Calculated properties

With MACE-MPA-0 (machine-learned potential), we obtain for Cu2ScGaS4 [I-4] a ΔEf of -0.86 eV/atom.

Calculations on La2O3 [R-3] with r2SCAN yield a structural energy difference relative to the P-3m1 form of 101.3 meV atom⁻¹.

With PBEsol, we obtain for PdY [Cmcm] ([010] axis strained uniaxially by +1.2%) a volume per atom of 21.7 A^3/atom.

With PBEsol, we obtain for As2Be2LiNa [P-3m1] a lowest optical-branch frequency at the BZ center (negative for an imaginary mode) of 75.03 cm^-1, an average ε∞ of 9.715 and a direction-averaged n(0) of 3.117.

With HSE06, we obtain for NbO10TaV2 [Amm2] a theoretical minimum vertical band gap of 3.028 eV.

Calculations on Ag2CdZr [I-4m2] with HSE06 (remark: doubtful: it includes the strain energy of another functional's geometry) yield a ΔEf of -0.01 eV/atom.

With r2SCAN, we obtain for Pd2Rb4SSe3 [Cm] a mean nearest-neighbour (NN) distance of sulfur for a coordination number of 2 of 2.402 Å and a mean nearest-neighbour (NN) distance of selenium for a coordination number of 2 of 2.502 Å.

Calculations on Au2GaSnSr [Imm2] with HSE03 (remark: without LO-TO splitting) yield a highest phonon wavenumber at q = 0 (without LO–TO splitting) of 206 cm^-1.

Calculations on AsB4N2P [Pm] with r2SCAN yield an average DOS within approximately ±0.2 eV of the Fermi level of 0.012 states/eV per atom.

With r2SCAN, we obtain for K2CdThTe3S [Pm] an average ε∞ of 5.377 and a direction-averaged n(0) of 2.319.

With PBEsol+D3(BJ), we obtain for Be6OS5 [P31m] a static dielectric constant of 7.8.

Calculations on O2Pd [P-3m1] with LDA+U (remark: doubtful: it relaxed to a cell whose proportions differ from the given one's by over 8%) yield a single-crystal elastic constant C44 of 39.97 GPa and a Poisson's ratio (Voigt–Reuss–Hill average) of 0.257.

With PBEsol+SOC, we obtain for YPtAs [P-6m2] a ΔEf of -1.22 eV/atom.

With HSE06, we obtain for IrNiP2Sr [I-4m2] (in the CaIrNiP2 lattice) a theoretical band gap of 0.00 eV.

Calculations on Y2SbTe [R3m] with mBEEF yield an average DOS within approximately ±0.2 eV of the Fermi level of 0.591 states/eV per atom and an average Fermi velocity of 3.578 10⁵ m/s.

With PBEsol, we obtain for Ba4H4At3I [I4mm] a volume per atom of 28.5 A^3/atom.

Calculations on LiSn2I5 [C2] (+2% uniaxial strain along [100]) with mBEEF yield a volume per atom of 42.8 A^3/atom.

With LDA, we obtain for B3P2Bi [P3m1] an average DOS within approximately ±0.4 eV of the Fermi level of 0.090 states/eV per atom.

Calculations on Al2Au2MgNiZr3 [Amm2] with PET-OMat-S (machine-learned potential) (remark: without LO-TO splitting) yield a highest phonon wavenumber at q = 0 (without LO–TO splitting) of 324 cm^-1.

Calculations on CoO6PbRu [P312] (external pressure of 8 GPa) with PET-OMat-S (machine-learned potential) (remark: without LO-TO splitting) yield a highest phonon wavenumber at q = 0 (without LO–TO splitting) of 645 cm^-1.

Calculations on AuS2Sc [R-3m] with PBEsol (remark: without LO-TO splitting) yield a highest phonon wavenumber at q = 0 (without LO–TO splitting) of 419 cm^-1.

Calculations on CrNb4 [R-3m] with MACE-MPA-0 (machine-learned potential) yield a ΔEf of 0.05 eV/atom.

Calculations on MoTa2W [Fm-3m] with LDA+SOC yield a theoretical band gap of 0.00 eV.

Calculations on Al4TaTi [Amm2] with PBEsol yield an average DOS within approximately ±0.2 eV of the Fermi level of 0.424 states/eV per atom, a GH of 86.17 GPa, a Hill-averaged Young's modulus of 211.7 GPa, a direction-averaged ωp of 4.445 eV, a direction-averaged ρλ of 13.70 10⁻¹⁶ Ω m² and a Poisson's ratio (Voigt–Reuss–Hill average) of 0.228.

With HISS, we obtain for A15 InNb3 (external pressure of 6 GPa) (remark: doubtful: differences from other cells or methods may come from unequal k-meshes, smearings or other settings) an average DOS within approximately ±0.2 eV of the Fermi level of 1.161 states/eV per atom.

Calculations on CN2TiV2 [Cm] with PBEsol yield a volume per atom of 9.0 A^3/atom.

With PBEsol, we obtain for Bi3O4Se2Y [Amm2] a volume per atom of 17.9 A^3/atom.

Calculations on BeHg6S2Se5 [R3m] with MACE-MPA-0+D3(BJ) (machine-learned potential) yield a ΔEf of -0.22 eV/atom.

Calculations on NbW3Ti2C3 [P3m1] with LDA (remark: doubtful: it includes the strain energy of another functional's geometry) yield a ΔEf of -0.42 eV/atom.

Calculations on NbSeTa [P4/nmm] with HSE06+D3(BJ) yield a theoretical band gap of 0.00 eV.

With SCAN, we obtain for Al2InN4Sc [R-3m] a directional harmonic mean hole mass ⟨1/mh*⟩⁻¹ of 0.691 m_0.

Calculations on Al3Ga2NiSc3 [P-62m] with PBEsol yield a ΔEf of -0.71 eV/atom.